LaIr$_{2}$Ga$_{2}$ (P4/nmm), (100) face, d$_{slab}$ = 8.5 Å by r2SCAN -> density of states N(E) averaged over approximately E$_{F}$ ± 0.2 eV 0.489 states/eV per atom
CrIr$_{2}$Zn (P4/mmm) by PBEsol+SOC -> density of states N(E) averaged over approximately E$_{F}$ ± 0.2 eV 0.696 states/eV per atom
UCuGa (P6$_{3}$/mmc), (10$\bar{1}$0) face, d$_{slab}$ = 4.0 Å by LDA -> density of states N(E) averaged over approximately E$_{F}$ ± 0.2 eV 1.853 states/eV per atom, spin polarization near the Fermi level 29.27 %, max. atomic spin moment m$_{s}$ 1.942 Bohr magnetons
Ti$_{3}$ZnAl (Cmcm), (110) face, d$_{slab}$ = 7.6 Å by HSE12 -> density of states N(E) averaged over approximately E$_{F}$ ± 0.2 eV 0.573 states/eV per atom
HfZrCTe (P$\bar{3}$m1), (11$\bar{2}$0) face, d$_{slab}$ = 8.7 Å by r2SCAN+SOC -> density of states N(E) averaged over approximately E$_{F}$ ± 0.2 eV 0.562 states/eV per atom
LaIrGe$_{2}$Si (I4mm) by HSE06 -> density of states N(E) averaged over approximately E$_{F}$ ± 0.2 eV 0.261 states/eV per atom
Ti$_{2}$Co$_{2}$Pd (P4/mbm) by r2SCAN -> density of states N(E) averaged over approximately E$_{F}$ ± 0.2 eV 0.880 states/eV per atom
Pd$_{2}$PtSn$_{2}$ (Cmc2$_{1}$), (100) face, d$_{slab}$ = 8.6 Å by r2SCAN -> density of states N(E) averaged over approximately E$_{F}$ ± 0.2 eV 0.481 states/eV per atom
Nb$_{4}$InB$_{2}$P (P$\bar{6}$m2), (11$\bar{2}$0) face, d$_{slab}$ = 6.5 Å by r2SCAN -> density of states N(E) averaged over approximately E$_{F}$ ± 0.2 eV 0.439 states/eV per atom
Nb$_{2}$Fe (I4/mmm), (100) face, d$_{slab}$ = 4.7 Å by r2SCAN -> density of states N(E) averaged over approximately E$_{F}$ ± 0.2 eV 0.922 states/eV per atom, spin polarization near the Fermi level 8.20 %, max. atomic spin moment m$_{s}$ 2.817 Bohr magnetons
Au$_{2}$CuSn$_{4}$ (C2/m), (001) face, d$_{slab}$ = 17.6 Å by rev-vdW-DF2 -> density of states N(E) averaged over approximately E$_{F}$ ± 0.2 eV 0.392 states/eV per atom
Zr$_{4}$AuGaN$_{2}$ (P$\bar{6}$m2), (11$\bar{2}$0) face, d$_{slab}$ = 4.9 Å by PBEsol -> density of states N(E) averaged over approximately E$_{F}$ ± 0.2 eV 0.673 states/eV per atom